Formula	Space group	Case	Functional	Compression modulus [GPa]	lab value
RbLuAsI	R3m	-	PBE+D3(BJ)	31	-
LaNdO3	P3m1	-	SevenNet-l3i5 (machine-learned potential)	117	-
CsBiO3	Pm-3m	-	PET-OMat-S (machine-learned potential)	82	-
PbRuO4	Cmmm	-	MACE-MPA-0 (machine-learned potential)	106	-
InAl3Sb4	P-4m2	-	DFT-LDA	54	-
TiVC	P3m1	-	PET-OMat-S (machine-learned potential)	174	-
rock-salt gallium arsenide	Fm-3m	-	SevenNet-0 (machine-learned potential)	70	GaAs (cubic, F-43m): bulk modulus = 75 GPa
3C-SiC	F-43m	-	DFT-LDA	229	bulk modulus = 227 GPa (3C, Raman)
CaTiO2S	P4/mmm	-	DFT (PBE)	119	-
ScGaN2	R-3m	same cell size and shape as ScAlN2	SevenNet-0 (machine-learned potential)	246	-
Pb2SnSe3	P-3m1	same cell size and shape as Pb2SnS3	SevenNet-0 (machine-learned potential)	71	-
TiWAl10	P312	-	MACE-MPA-0 (machine-learned potential)	129	-
CsSnClI2	P4/mmm	-	MACE-MPA-0 (machine-learned potential)	18	-
thallium indium diselenide	I4/mcm	-	PET-OMat-S (machine-learned potential)	22	-
BaInBO3F2	P-62c	-	DFT (r2SCAN)	71	-
LiSbTe2	R-3m	-	DFT (PBEsol)	38	-
KBa2PCl2	P-6m2	-	PET-OMat-S (machine-learned potential)	22	-
KAsO2	R-3m	-	SevenNet-0 (machine-learned potential)	91	-
NaLaZr2O6	P4/mmm	at 12 GPa	revPBE+U	199	-
CsTeSeO6	Imma	-	SevenNet-l3i5 (machine-learned potential)	101	-
NbW2Ge3Si3	I4mm	-	PET-OMat-S (machine-learned potential)	173	-
LaGaIn2O6	R3	-	MACE-MPA-0+D3(BJ) (machine-learned potential)	136	-
Bh-ordered CoPt	-	-	MACE-MPA-0 (machine-learned potential)	231	-
AuAlGa	F-43m	-	DFT (PBEsol)	105	-